transition-state theory on HSE06-D3(BJ)//r2SCAN+rVV10 gives the reaction Si-H* + MoO2Cl2 → Si-MoO2Cl* + HCl (ligand exchange on a hydrogen-ended surface) on Si(110) saturated with one H on every outermost Si atom (in-plane supercell area 1.25 nm²) (remark: not checked against measurements) a common logarithm of the rate constant in s⁻¹ for the adsorbed reactant to cross the barrier at 300 °C of -1.9 and a common logarithm of the rate constant in s⁻¹ for the adsorbed reactant to cross the barrier at 400 °C of 0.2.
transition-state theory on HSE06-D3(BJ)//r2SCAN+rVV10 gives the reaction O-Zr(C5H5)(NMe2)2* + H2O + H2O → O-Zr(C5H5)(NMe2)(OH)* + HNMe2 + H2O (co-reactant's ligand exchange; following O-H* + ZrCp(NMe2)3 → O-Zr(C5H5)(NMe2)2* + HNMe2; the grafted Zr is bonded to one O of the surface) on α-cristobalite SiO2(101) with 4.9 single silanols per nm² (1.63 nm² cell) (remark: r2SCAN+rVV10 missed its lab check on barriers; a higher saddle may lie on the way; the products lie above the transition state) a common logarithm of the rate constant in s⁻¹ for the adsorbed reactant to cross the barrier at 100 °C of 3.4, a common logarithm of the rate constant in s⁻¹ for the adsorbed reactant to cross the barrier at 200 °C of 5.5, a common logarithm of the rate constant in s⁻¹ for the adsorbed reactant to cross the barrier at 300 °C of 6.8 and a common logarithm of the rate constant in s⁻¹ for the adsorbed reactant to cross the barrier at 400 °C of 7.8.
transition-state theory on rev-vdW-DF2//r2SCAN+rVV10 gives the reaction Si2H6(g) + H* → SiH3* + SiH4(g) (exchange with a surface group; the molecule's Si atom gives one of its own H atoms to the leaving group, and takes the surface's) at a surface Ge atom next to Si on H-terminated Si(001)-(2×1) (in-plane supercell area 2.36 nm²) (remark: not checked against measurements; a higher saddle may lie on the way) a common logarithm of the rate constant in s⁻¹ for the adsorbed reactant to cross the barrier at 800 °C of 5.1.